At the PBEsol on HSE06 geometries level, Mg on Hf's site next to N on O's site in monoclinic HfO2 (P21/c) (charge 0, spin 1/2, on the O site with 3 Hf at a mean 2.08 Å, about C1 symmetry, nucleus: Mg with 6 O at 2.01 to 2.29 Å and 1 N at 2.37 Å, part of the defect, 2.37 Å from the atom with the most spin) (remark: the isotropic part lacks core polarization) shows a ²⁵Mg isotropic hyperfine coupling constant of 1.48 MHz and an axial component b of the ²⁵Mg hyperfine tensor (A∥ = A_iso + 2b) of -0.27 MHz.
According to r²SCAN ΔSCF on r²SCAN+rVV10 geometries, an F atom (bonded to C, and to Mo of the surface) of intact adsorbed CH3F on clean Mo(110) (adsorbed at an areal density of 0.89/nm²) (remark: its lab check passed, but had no case like this) has a F 1s BE (vs. EF, one-point calibration to experiment) of 686.90 eV.
According to DFT (LDA), polar orthorhombic (Pca21) Hf0.75Zr0.25O2 with Al on 6.25% of the cation sites and compensating vacancies on 1.56% of the O sites (zero pressure, single Hf23Zr7Al2O63 SQS realization, uniform (no nucleation or domain walls) switching via Pbcm with through-plane O displacement past the cations) (remark: the same calculation in r2SCAN+rVV10 missed its lab check; real films switch at far lower fields) has a homogeneous-switching coercive field from the path's steepest slope, forward of 18.9 MV/cm and an intrinsic Ec from the steepest slope of the path (backward) of 17.1 MV/cm.
According to PBEsol on r²SCAN geometries, interstitial P in amorphous MoN (starting positions at the largest voids, after relaxation, mean over sites) (remark: the same calculation in r2SCAN missed its lab check; a learned potential made the glass; single hops understate the barrier to diffusion) has a migration barrier of the lowest-energy single hop, relative to its starting site of 1.66 eV and a transition-state solution energy for the easiest hop, relative to bulk phosphorus of 1.67 eV.
At the DFT (r2SCAN) level, an O vacancy with added 2 H near the interface of SiO2 on Si0.5Ge0.5(001) strained to Si (0.3 Å into the Si0.5Ge0.5 from interface 1) (remark: one site in one model; shallow levels aren't counted) shows a defect charge q stable over the whole Si0.5Ge0.5 bandgap of 0.00 e.
According to r²SCAN+rVV10//rev-vdW-DF2, CH2 on Ir(111) in the presence of preadsorbed EtCp (1.9 ligands/nm²) (surface cell area 1.61 nm²) (remark: the same calculation in rev-vdW-DF2 missed its lab check on clean surfaces; an adsorbed state may be short-lived) has a reaction energy of formation from gaseous CH4 and gaseous H2 of 0.77 eV.
According to r²SCAN+rVV10, the reaction CH3* → CH2* + H* (decomposition of an adsorbed fragment; the group's H moves to a surface Si atom that is bonded to its site, and its C atom bonds to a surface Si atom that is bonded to its site) at neighbouring atoms of two dimers in one row (Si-CH3 and Si-H) on otherwise clean Si(001) 2×1 (2.36 nm² supercell) has a TS bond length of the new H-Si bond of 1.57 Å, a TS bond length of the new C-Si bond of 2.24 Å, a saddle-point distance R(C···H) of the bond broken in the reaction of 1.57 Å and a lower limit on νi of the TS imaginary mode of 901 1/cm.
At the rev-vdW-DF2 level, the dissociation of adsorbed HCOOH into COOH* and H* on Ru(0001) bearing 1.3 2,3-dimethyl-1,3-butadiene per nm² (1.59 nm² cell, dmbd: 2,3-dimethylbutadiene) (remark: this method missed its lab check on clean surfaces' barriers; the clean surface's cell may differ in width) shows a difference in gas-referenced transition-state energy between the covered and clean surfaces (covered − clean) of 0.07 eV.
According to HSE06 ΔSCF on r²SCAN geometries, the (Cl_S–Mo_W) defect complex in 2H-tungsten disulfide (2H polytype, at the measured lattice, charge +1, atom: Mo with 5 S at 2.39 to 2.40 Å and 1 Cl at 2.46 Å, part of the defect) (remark: such values missed their lab check, which had only other elements) has a Mo 3d BE shift referenced to the molybdenum-on-tungsten defect with charge 0 of 0.67 eV.
At the DD-PBE0 on HSE06 geometries level, the point defect Se_Si in zinc-blende Si0.5Ge0.5 (an ordered alloy, charge +1, spin 1/2, about Td symmetry, nucleus: Ge with 4 Si at 2.40 Å, 3.93 Å from the atom with the most spin, mean of 12 alike) (remark: the isotropic part lacks core polarization) shows an isotropic hyperfine coupling A_iso of the ⁷³Ge nucleus of -1.93 MHz and a b(⁷³Ge) (hyperfine tensor with A∥ = a + 2b) of -0.10 MHz.
According to r²SCAN+rVV10, the etch step CCl4(g) → CCl3 (on 2 Ni) + Cl (on 1 Ni), where the CCl3 is held only through its Cl, with no bond from its C to the surface (CCl4 breaking its C-Cl bond) on (100)-oriented NiO with a clean surface (1.38 nm² surface cell) (remark: not checked against measurements; a spin crossing wasn't calculated; no Hubbard U) has an energy barrier from the adsorbed state of 0.61 eV, an energy of the TS referenced to the separated reactants of -0.24 eV, an Eb,rev of 0.12 eV and an overall energy barrier (largest energy rise from any state to any later state) of 0.61 eV.
At the HSE06-D3(BJ)//r²SCAN+rVV10 with a ωB97M-V cluster correction level, the etch step (*O)3Si(CH3) + HF(g) + H2O(g) → (*O)3SiF + CH4(g) + H2O(g) (HF replacing CH3, with H2O as the proton's relay) on single-silanol-terminated (101) surface of α-cristobalite SiO2 with a hydroxyl density of 4.9 nm⁻² (1.63 nm² surface cell) (remark: not checked against measurements; other bonds change too) shows a ΔE_rxn with reactants and products at infinite separation of -1.34 eV, a final-state energy relative to the separated reactants (products still adsorbed) of -1.79 eV and an energy required to desorb both gaseous products of 0.45 eV.
According to rev-vdW-DF2, Rh substituting for one Nb atom at a depth of 0.7 Å in Si-terminated NbSi2(10-12) has a h_Rh above the clean-surface top atomic plane of -1.03 Å, a Rh off-centering distance of 0.29 Å, a nearest-neighbor Rh–Si distance of 2.40 Å, a nearest-neighbor Rh–Nb distance of 3.00 Å, a Rh Bader charge of -0.82 e and a maximum atomic displacement d_max in the host of 0.56 Å.
At the hybrid DFT (HSE06) level, the point defect Hg_Zn in B4 zinc oxide (most favourable atomic arrangement for each defect charge) (remark: not checked against measurements) shows a principal value of the isotropic elastic dipole tensor, P, for q = 0 (positive = expansive) of 8.4 eV.
At the HSE06 on r²SCAN geometries level, an O atom (bonded to 2 In and 2 Ga; 3.60 Å from the defect) at interstitial H (charge -1; as H on metal; nearest metals In at 1.8 Å, Ga at 2.4 Å, Ga at 2.9 Å, In at 2.9 Å and Zn at 3.0 Å) in amorphous In-Ga-Zn oxide (In:Ga:Zn = 3:2:1) (remark: such values missed their lab check; a learned potential made the glass; usually not the lowest form at this charge) shows a ¹⁷O C_Q of -2.33 MHz.
According to r²SCAN+rVV10, the band of the skeletal bend at O bonded to Al, C and Ga (mixed with the Al-O stretch of O bonded to Al, C and Ga; one mode per cell) at the reacting site before the step O-AlMe(OiPr)* + H2O → O-Al(OH)(OiPr)* + CH4 (earlier: AlMe2(OiPr) monomer binds at O-H and loses Me as CH4) on amorphous InGaZnO4 with 6.9 OH per nm² (1.2 nm² cell) (remark: not checked against measurements; one small patch, and a learned potential made the glass) has an out-of-plane IR intensity per cell of 0.0 km/mol.
At the HSE06-D3(BJ)//r²SCAN+rVV10 level, the reaction H2(g) + CH3* → H* + CH4(g) (exchange with a surface group; the molecule's H atom bonds to the surface group's C atom, and the rest of the molecule stays on the surface) at a surface Ga atom at the trench's edge on otherwise pristine GaAs(001)-(2×4)β2 (H on an adjacent As, 2.55 nm² surface cell) (remark: not checked against measurements) shows an energy of the separated products relative to the separated reactants of 0.23 eV, a reaction energy from separated reactants to separated products, best site found of -0.27 eV and a reaction energy excluding product desorption (separated reactants to adsorbed products) of -0.05 eV.
According to r²SCAN ΔSCF, a Ga atom (neighbours O at 1.90, 1.93 and 1.99 Å; H at 1.51 Å; nearest metal Ga at 2.94 Å; 1.51 Å from the defect) at an O vacancy holding one H (charge +1; as H on metal; the missing O was bonded to 3 Ga; nearest metals Ga at 1.6 Å, Ga at 2.8 Å, Ga at 3.0 Å, Ga at 3.1 Å and Ga at 3.3 Å) in amorphous Ga2O3 (remark: not checked against measurements; a learned potential made the glass; without the cell's charged background, about 0.2 eV higher per unit of positive charge) has a ΔBE(Ga 2p) relative to the Ga mean in the defect-free film of 0.38 eV.
According to HSE06 on r²SCAN geometries, a Zn atom (bonded to 4 O at 1.91 to 1.97 Å) in amorphous phase of In-Ga-Zn-O with 2:1:3 cation stoichiometry (quenched structure 4, no defects) (remark: such values missed their lab check; a learned potential made the glass) has an electric quadrupole interaction constant C_Q(⁶⁷Zn) of -21.7 MHz.
According to DFT (r2SCAN), an O atom (bonded to 1 In and 3 Zn; 2.77 Å from the defect) at an O vacancy holding two H (charge +2; as one H on metal and a hydroxyl; the missing O was bonded to 4 Zn; nearest metals Zn at 1.9 Å, Zn at 1.9 Å, Zn at 2.1 Å, Zn at 3.2 Å and Zn at 3.4 Å) in indium zinc oxide (amorphous, 1 In per 3 Zn) (remark: such values missed their lab check; a learned potential made the glass) has a ¹⁷O C_Q of -2.07 MHz and an EFG asymmetry parameter η of 0.62.
According to hybrid DFT (HSE06), the point defect Pd_Sr in cubic strontium titanate (atoms exchanged with reservoirs of the pure elements) (remark: a hybrid suits this metal reservoir poorly; not checked against measurements) has an E_f(q = -2, EF = E_VBM) of 12.57 eV.
According to RPBE ΔSCF on r²SCAN+rVV10 geometries, a C atom (in C4H10AlO; bonded to H, O and 2 C) of the adsorbed product of the step AlMe2(OiPr) → AlMe(OiPr)* + Me* on clean W(110) (adsorbed at an areal density of 0.88/nm²) (remark: not checked against measurements; the product may have lower forms) has a core-level C 1s binding-energy shift (relative to C bonded to H, O and 2 C in gaseous AlMe2(OiPr), after adding the adsorbate-free surface's work function) of -0.86 eV.
According to DFT (r2SCAN), Si migration by the vacancy mechanism in Nb4N3 (I4/mmm) (on Nb's site, paired with a vacancy of Nb, rich limits set by the pure elements or spontaneous vacancies, ignoring other compounds) (remark: this method missed its lab check; diffusion in real samples may be far faster) has an activation energy for diffusion including vacancy formation in the niobium-rich limit of 4.65 eV and an activation energy for diffusion including vacancy formation in the nitrogen-rich limit of 3.02 eV.
According to PBEsol on r²SCAN+rVV10 geometries, a tetragonal PbTiO3(001) thin film (space group P4mm) with chromium (001) top and bottom electrodes shorted together (16 cation planes thick, ending in TiO2 below and PbO above, bcc Cr strained to fit the film, abrupt single-domain model, polarized away from the top interface) (remark: not checked against measurements; sensitive to the k-mesh; carriers spilled into the film in r2SCAN+rVV10, so barriers and fields reflect a pinned band edge, not the interface) has a through-thickness electric field in the film (positive along P, negative against it) of -0.3 MV/cm.
According to HISS, the (H_i–H_i) defect complex in beta-silicon nitride (total magnetic moment 0 μB for q = +2 and 1 μB for q = +1) (remark: one charge is never the lowest (negative U); the pair isn't bound at some charges; one vibration describes it poorly; from an extrapolated curve; such barriers missed their lab check, and real ones can be far lower) has a classical e⁻ capture barrier (CCD curve crossing, q_initial = +2) of 0.01 eV, a non-radiative electron-capture barrier by Marcus theory, starting from charge state +2 of 0.14 eV and a Marcus-theory energy barrier to hole capture, initial charge +1 of 0.05 eV.
According to RPBE//rev-vdW-DF2, the reaction Hf(HCl)CpNCl* → HfCpNCl* + HCl* on Hf/N-terminated HfN(100) (remark: an earlier saddle may be higher; a reactant or product has no intact minimum; the top lies below the separated reactants or products) has an intrinsic activation energy of the surface step, from the adsorbed reactant of -0.16 eV.
According to TASK on r²SCAN+rVV10 geometries, MoSe2 (2H polytype, P63/mmc) containing 3.2×10²⁰ Br atoms per cm³ on 1% of its Se lattice sites (layered crystal in bulk form, neutral dopant superlattice, r2SCAN+rVV10 cell parameters of the undoped host, SOC excluded) (remark: not checked against measurements; its carriers are neither clearly free nor bound; the conduction band edge is ill-defined) has a majority-spin energy shift due to doping of the lowest-lying state of the split conduction band bottom of -0.132 eV, a spectral weight carried by the lowest component of the split majority-spin conduction band edge of 36 %, a shift of the second-lowest majority-spin component of the split CBM relative to the undoped CBM of -0.001 eV, a second-lowest split CB-edge level spectral weight, majority spin of 48 %, a change on doping of the energy of the third-lowest level split off the conduction band edge, majority-spin channel of 0.078 eV and a majority-spin spectral weight of the third-lowest split conduction-band-edge level of 8 %.
At the RPBE//r²SCAN+rVV10 level, the reaction Pd* + Cl* + HNMe2(g) → Pd(NMe2)* + HCl(g) at a top Pd atom (originally bonded to 4 Cl) on α-PdCl2(110) slab (1.55 nm² surface cell) (remark: not checked against measurements) shows an energy of reaction for ligand uptake of 0.03 eV.
According to r²SCAN+rVV10, the ligand transfer Cl* + HCOOH → HCOO* + HCl, which hands HCOO to a top La atom (originally bonded to 8 Cl) on LaCl3(10-10) (1.96 nm² cell) (remark: not checked against measurements) has an E_ads of the reactant prior to reaction (more negative = stronger binding) of -1.12 eV, a ΔE (separated reactants → separated products) of -0.33 eV, an E(adsorbed products) − E(separated reactants) of -0.54 eV and a ΔE_des of the gaseous product of 0.22 eV.
At the optB86b-vdW on r²SCAN geometries level, the point defect Re_Mo in AlMo3 (Pm-3n) (rich limits from the elemental reference phases or the onset of spontaneous vacancy formation, neglecting secondary compound phases) (remark: not checked against measurements) shows a Re impurity formation energy in the Mo-rich limit, referenced to bulk Re of 0.09 eV and a Re impurity formation energy in the Al-rich limit, referenced to bulk Re of -0.22 eV.
At the PBEsol on HSE06 geometries level, a phosphorus-on-silicon substitution paired with a vanadium-on-silicon substitution in 4H-silicon carbide (4H polytype, charge +1, spin 1/2, on the quasi-cubic site of Si and the quasi-cubic site of Si, about C1 symmetry, nucleus: Si with 4 C at 1.88 to 1.89 Å, 3.06 Å from the atom with the most spin) (remark: the isotropic part lacks core polarization) shows an isotropic ²⁹Si hyperfine parameter A_iso of -40.2 MHz and an anisotropic part b of the silicon-29 hyperfine interaction (where A∥ = a + 2b) of -1.78 MHz.
According to G0W0@ωB97X-D3(BJ)//ωB97X-D3(BJ), gaseous Ti(OMe)4(SMe2) (name: (dimethyl sulfide)tetramethoxotitanium) (remark: not checked against measurements) has a binding energy of occupied level 1 counted down from the HOMO, degenerate levels counted once of 8.9 eV, a binding energy of occupied level 2 counted down from the HOMO, degenerate levels counted once of 9.7 eV, a binding energy of occupied level 3 counted down from the HOMO, degenerate levels counted once of 10.1 eV, a binding energy of occupied level 4 counted down from the HOMO, degenerate levels counted once of 10.4 eV, a binding energy of occupied level 5 counted down from the HOMO, degenerate levels counted once of 10.7 eV and a binding energy of occupied level 6 counted down from the HOMO, degenerate levels counted once of 10.9 eV.